Calculated properties

ZrTaCN [P4/mmm], +1.6% uniaxial strain along [001], other dimensions held
functional: r2SCAN
average nearest-neighbor distance: 2.254 Å
shortest C–X distance (X in the first shell): 2.254 Å
d_max from C to its first coordination shell: 2.324 Å

InGaPAs [Cm]
functional: r2SCAN+D3(BJ)
cell volume per atom: 23.8 Å³ per atom

HfZrCrN3 [P3m1]
functional: WC
density of states within about 0.4 eV of the Fermi energy: 0.304 states/eV per atom
maximum local spin moment: 1.880 μB

Sr2SbNbO6 [P4/mmm]
functional: r2SCAN+rVV10
density of states within about 0.2 eV of the Fermi energy: 0.156 states/eV per atom

Rb3PBr6 [Fm-3m], at 1 GPa
functional: PET-OMAD-S (machine-learned potential)
cell volume per atom: 35.1 Å³ per atom

ordered Sr0.5Ca0.5CuO2 [P4/mmm]
functional: LDA
density of states within about 0.2 eV of the Fermi energy: 0.179 states/eV per atom

RuCoH3 [Cmcm]
functional: optB86b-vdW
remark: doubtful: it includes the strain energy of another functional's geometry
ΔEf: 0.24 eV atom⁻¹

ordered Zn0.5Cd0.5S0.5Se0.5 [Pm], uniaxial strain ∥ [010]: +1%
functional: PBE
directionally averaged hole effective mass (harmonic mean): 0.253 m₀
strain energy per atom: 0.397 meV atom⁻¹
σ_uniaxial (tensile > 0): 0.595 GPa

cubic perovskite AgMgF3 [Pm-3m]
functional: SevenNet-l3i5 (machine-learned potential)
arithmetic mean of the Voigt and Reuss shear moduli: 36.27 GPa
Young's modulus E in the Hill approximation: 93.98 GPa
stiffness matrix element C11: 134.7 GPa
stiffness matrix element C12: 47.67 GPa
stiffness matrix element C44: 32.10 GPa
ν (Hill average): 0.296

half-Heusler ScAuSn, uniaxial strain ∥ [001]: +1.5%
functional: HSE06
calculated band gap: 0.26 eV

calcite calcium carbonate [R-3c], sheared by +2.25% between the [1-100] and [0001] axes
functional: PBE
strain energy per atom: 0.635 meV atom⁻¹
σ_shear: 0.706 GPa

Be2ZnF6 [C222], +1.6% biaxial strain parallel to (001)
functional: PBEsol
directionally averaged hole effective mass (harmonic mean): 3.803 m₀
strain energy per atom: 0.957 meV atom⁻¹
mean in-plane normal stress in the tension-positive convention: 0.714 GPa

Sc2LaAlO6 [R3], at 12 GPa
functional: PBE
volumetric change: -6.572 %

HgZn3S3Se [P3m1]
functional: PET-OMat-S (machine-learned potential)
ΔEf: -0.59 eV atom⁻¹

Ti3Al4 [C2/m]
functional: PBE
remark: doubtful: it includes the strain energy of another functional's geometry
ΔEf: -0.26 eV atom⁻¹

K2LiVS4 [Fddd], -2% biaxial strain parallel to (001)
functional: PET-MAD-S 1.6 (machine-learned potential)
cell volume per atom: 25.0 Å³ per atom

MnCoRh6 [P4/mmm], at the lattice parameters of MnCoPt6
functional: PBEsol
net magnetic moment μ: 0.76 μB per atom

gallium(II) sulfide [P-6m2], +3% biaxial strain parallel to (0001)
functional: PBE+D3(BJ)
strain energy per atom: 14.59 meV atom⁻¹
mean in-plane normal stress in the tension-positive convention: 3.595 GPa

CdGeCO [P3m1]
functional: MACE-MPA-0 (machine-learned potential)
stiffness matrix element C11: 73.79 GPa
stiffness matrix element C12: 117.3 GPa
stiffness matrix element C13: 84.09 GPa
stiffness matrix element C33: 199.7 GPa
stiffness matrix element C44: 24.11 GPa

InSbSe3 [R3m]
functional: rVV10
lowest optical-branch frequency at the BZ center (negative for an imaginary mode): 43.14 cm-1

ordered Sc0.75Al0.25N [R-3m]
functional: rVV10
remark: doubtful: it includes the strain energy of another functional's geometry
ΔEf: -1.79 eV atom⁻¹

ordered ZrAsCl0.5Br0.5, freestanding sheet
functional: LDA
remark: doubtful
valence band maximum below the vacuum level: 5.03 eV

MnFe3Ge8 [C222]
functional: SevenNet-0 (machine-learned potential)
cell volume per atom: 14.8 Å³ per atom

ScInSi2O7 [C2]
functional: PBE
remark: doubtful: it includes the strain energy of another functional's geometry
ΔEf: -2.66 eV atom⁻¹